Task: estimate the rev-vdW-DF2 result for CH2N adsorbed on the (131) surface of C54-phase TiSi2 with mixed Si/Ti termination (lattice parameters a < b < c) (remark: this method missed its lab check).
Answer: formation energy (against CH4(g), NH3(g) and H2(g)) 0.16 eV

Task: estimate the r2SCAN+rVV10 result for the etch step (*O)3Si(CH3) + HCl(g) → (*O)2SiCl(CH3) + *OH (HCl breaking the Si-O back bond) on amorphous SiO2 with 4.1 Si-CH3 per nm² (at the Si that starts bonded to O at 1.62, O at 1.64, O at 1.67 and C at 1.85 Å, whose 1.62 Å bond breaks, 1.45 nm² cell) (remark: one patch of a glass that a learned potential made; one site of one small amorphous model; the saddle covers only part of the step; charges from the smooth valence density).
Answer: Bader charge of the reacting O atom at the transition state -1.46 e, Bader charge of the reacting Si atom at the transition state 3.00 e, Bader charge of the reacting Cl atom at the transition state -0.76 e and Bader charge of the reacting H atom at the transition state 0.66 e

Task: estimate the HSE result for extra O atom at an interstitial site near the amorphous HfO2/amorphous In3GaZn2O8 interface (1.0 Å into the amorphous HfO2 from interface 1, bonded to 1 In + 2 O at charge +2, bonded to 1 Hf + 1 In + 1 Zn at charge -2) (remark: one site in one model).
Answer: net spin moment (charge state 0) 0.00 μB, length of the O atom's shortest bond, to O (charge state 0) 1.448 Å and intrinsic atomic orbital (IAO) charge of the O atom (charge state 0) -0.55 e

Q: What does PBE0-D3(BJ) on r2SCAN+rVV10 geometries give for one NO molecule in non-crystalline SiCN hydrogenated to 21 at.% H (cell formula Si46N32C26H28) (remark: not checked against measurements; the glass is a bond-switching model; the search can miss sites where the gas takes an electron or reacts; for the intact gas, which may also react with the glass; in some cells the gas is partly an ion, which semilocal DFT favours, or another electronic state may be lower)?
A: The solution energy at the lowest site (from the free gas, negative if bound, median over 5 cells) is -0.21 eV.

Q: What does RPBE on rescaled r2SCAN geometries give for the bound O–vacancy pair, with the vacancy on the Pt site, in Al2Pt (space group Fm-3m) (O next to 3 Al, including the vacancy's formation, O taken from O2 gas, removed Pt referred to the pure element) (remark: not checked against measurements)?
A: The solution energy (without zero-point energy) is 0.09 eV and the solution energy (with zero-point energy from r2SCAN) is 0.11 eV.

Task: estimate the r2SCAN+rVV10//rev-vdW-DF2 result for CH3NCH* dissociation into CH3N* and CH* on the N/Ti-terminated TiN(100) surface (remark: the same calculation in rev-vdW-DF2 missed its lab check).
Answer: activation barrier from the adsorbed reactant 1.68 eV

Task: estimate the RPBE result for the N-terminated rock-salt TiN(111) / C11b MoSi2(110) junction (listed from the bottom up, matched at 7:3 surface cells, strained by up to 0.6%, each crystal's close-packed rows turned from the last one's by 19°) (remark: the same calculation in r2SCAN missed its lab check; an idealized interface).
Answer: work of adhesion (between the lower TiN and the upper MoSi2) 1.83 J/m²

Q: What does transition-state theory on HSE06-D3(BJ)//r2SCAN+rVV10 give for the reaction O-H* + SiCl4 → O-SiCl3* + HCl (first ligand exchange) on 2×1-reconstructed silicon (100) surface with each dimer capped by one OH and one H, every OH at the same end along the row (1.18 nm² cell) (remark: r2SCAN+rVV10 missed its lab check on barriers)?
A: The log10 of the rate constant of crossing the barrier in s⁻¹ (from the adsorbed state, 300 °C) is 6.9 and the log10 of the rate constant of crossing the barrier in s⁻¹ (from the adsorbed state, 400 °C) is 7.6.